DFT results

Task: estimate the hybrid DFT (HSE06) result for a (010) slab of ordered Hg0.5Zn0.5Se0.5Te0.5 (#31) (8.7 Å thick film).
Answer: calculated band gap 1.69 eV

Q: What does hybrid DFT (HSE06) give for a (11-20) slab of ordered Mg0.25Zn0.75S0.25Se0.75 (#156) (9.9 Å thick film)?
A: The calculated band gap is 3.25 eV.

Task: estimate the hybrid DFT (HSE06) result for a (110) slab of Cr2Ta2C3 (#12) (8.6 Å thick film).
Answer: calculated band gap 0.00 eV

Task: estimate the HISS result for a (010) slab of La2Mn2CGe2 (#12) (6.1 Å thick film).
Answer: calculated band gap 0.00 eV

Q: What does DFT (r2SCAN) give for La8Pt5AuPb2 (#42)?
A: The calculated band gap is 0.00 eV.

Q: What does hybrid DFT (HSE06) give for Ta7NbPb (#44)?
A: The calculated band gap is 0.00 eV.

Q: What does DFT-PBEsol give for Cd2ZnHgSe2Te2 (Cm)?
A: The calculated band gap is 0.00 eV.

Q: What does DFT (r2SCAN) give for a (11-20) slab of CrMo2CN2 (#187) (4.2 Å thick film)?
A: The calculated band gap is 0.00 eV.

Q: What does WC give for CrIr (#123)?
A: The calculated band gap is 0.00 eV.

Q: What does DFT (r2SCAN) give for the (100) surface of LaRuFeP2 (I-4m2) (7.8 Å film)?
A: The calculated band gap is 0.00 eV.

Q: What does WC give for a (110) slab of NbMo (#221) (6.8 Å thick film)?
A: The calculated band gap is 0.00 eV.

Task: estimate the HISS result for the (11-20) surface of Pb2STe (R3m) (8.5 Å film).
Answer: calculated band gap 1.99 eV

Task: estimate the hybrid DFT (HSE06) result for Ag3Sc2AlO6 (#12).
Answer: calculated band gap 3.22 eV

Task: estimate the hybrid DFT (HSE06) result for the (10-10) surface of NbMo6 (R-3) (3.4 Å film).
Answer: calculated band gap 0.00 eV

Task: estimate the PBEsol+DMFT result for the (110) surface of FePt8 (I4/mmm) (11.7 Å film).
Answer: calculated band gap 0.00 eV

Task: estimate the HSE06+D3 result for SbPS (#1).
Answer: calculated band gap 1.72 eV